Formula & Space group & Case & Method & Remark & Result \\
\hline
MoS$_{2}$Se$_{2}$V & P3m1 & - & r2SCAN+D3(BJ) & - & net spin moment 0.16 μB per atom \\
MgCdSeTe & R3m & - & GGA-PBEsol & doubtful & average high-frequency dielectric constant 6.685; mean long-wavelength refractive index 2.586 \\
Ti2TaGe & Fm-3m & - & GGA-PBEsol & - & average DOS within approximately ±0.2 eV of the Fermi level 0.702 states/eV per atom; avg. Fermi velocity v$_{F}$ 3.538 10⁵ m/s; Hill-averaged shear modulus G$_{H}$ 56.79 GPa; Young's modulus (Voigt–Reuss–Hill average) 152.3 GPa; elastic modulus C$_{11}$ 200.0 GPa; elastic modulus C$_{12}$ 139.3 GPa \\
Ni2AgSb & Fm-3m & - & MACE-MPA-0 (machine-learned potential) & - & lowest zone-centre optic mode frequency (negative when imaginary) 111.4 cm^-1 \\
CsRbLiBi & P21/m & - & r2SCAN+D3(BJ)-ATM & - & highest zone-center phonon frequency of the computed cell 426.6 cm^-1 \\
Sr2WMoO8 & I-4 & - & PET-OMat-S (machine-learned potential) & - & V/N 15.2 Å³/atom \\
BeMg$_{3}$S$_{4}$ & R-3m & - & r2SCAN+D4 & - & lowest zone-centre optic mode frequency (negative when imaginary) -218.5 cm^-1; average high-frequency dielectric constant 5.492; mean long-wavelength refractive index 2.344; birefringence (n$_{e}$ − n$_{o}$) -0.024 \\
NbRh$_{3}$ & Pm-3m & ε$_{biax}$ = -3% in the (111) plane & PET-OMat-S (machine-learned potential) & without LO-TO splitting & highest optical phonon frequency at Γ 261 cm^-1 \\
Cu$_{2}$Ti$_{3}$W & P4/mmm & - & GGA-PBEsol & - & compression modulus 156 GPa \\
LaFeCo2 & R-3m & - & optPBE-vdW & - & V/N 17.9 Å³/atom \\
B$_{2}$Nb & Pmmn & - & r2SCAN+SOC & - & average DOS within approximately ±0.2 eV of the Fermi level 0.551 states/eV per atom \\
VCr3B2 & Fmm2 & +0.8% uniaxial strain along [001] & r2SCAN meta-GGA & - & longest B bond length in the first coordination shell 2.212 Å; average Poisson strain -0.196 % \\
RbLi7O4 & P-43m & - & GGA-PBEsol & doubtful: the cell and its end members may not have kept one structure & mixing enthalpy with respect to Fm-3m Li$_{2}$O and Fm-3m Rb$_{2}$O 289.4 meV per atom \\
Ga$_{3}$InS$_{2}$Te$_{2}$ & P3m1 & - & vdW-DF3-opt1 & - & compression modulus 29 GPa \\
F$_{2}$NiO$_{2}$ & P-1 & [010] axis strained uniaxially by -1.2% & r2SCAN+rVV10 & without LO-TO splitting & highest optical phonon frequency at Γ 1250 cm^-1 \\
Au$_{2}$CuIn & I4/mmm & - & GGA-PBEsol & - & V/N 16.6 Å³/atom \\